Relaxed structures from a DFT study of the gas-phase ligand exchange TiHCpCl2 + BH3 → TiH2CpCl + BH2Cl

They can include metastable forms and fragments. Learned potentials proposed many of the starting structures.

The reactants' complex (1 B, 5 C, 2 Cl, 9 H and 1 Ti atoms, singlet), relaxed in ωB97X-D3(BJ):
18
pbc="F F F"
Ti 0.422 -0.442 -0.496
C -0.128 0.956 1.291
H 0.05 0.633 2.316
C -1.315 0.731 0.536
H -2.204 0.208 0.884
C -1.127 1.293 -0.746
H -1.834 1.249 -1.573
C 0.177 1.848 -0.796
H 0.648 2.296 -1.671
C 0.783 1.66 0.471
H 1.796 1.946 0.742
Cl -0.17 -0.87 -2.617
Cl 2.661 -0.404 -0.641
H -0.945 -1.665 0.033
B 0.047 -2.304 0.481
H 0.764 -2.488 -0.5
H -0.263 -3.244 1.143
H 0.638 -1.405 1.141

An intermediate (1 B, 5 C, 2 Cl, 9 H and 1 Ti atoms, singlet), relaxed in ωB97X-D3(BJ):
18
pbc="F F F"
Ti 0.028 -0.492 -0.508
C 0.797 1.496 0.452
H 1.845 1.598 0.729
C -0.231 0.97 1.275
H -0.113 0.621 2.299
C -1.44 0.963 0.523
H -2.419 0.653 0.882
C -1.143 1.479 -0.765
H -1.84 1.554 -1.598
C 0.236 1.806 -0.809
H 0.777 2.173 -1.68
Cl -0.161 -0.805 -2.712
Cl 2.375 -1.206 -0.132
H -1.39 -1.216 -0.097
B 0.927 -2.303 0.466
H 0.282 -2.523 -0.562
H 1.239 -3.261 1.097
H 0.233 -1.505 1.142
